At the vdW-DF-C09 level, Re on the Si site in cubic barium silicide (1 out of 16) (remark: doubtful: it includes the strain energy of another functional's geometry) shows a ΔE_sub of 2.07 eV.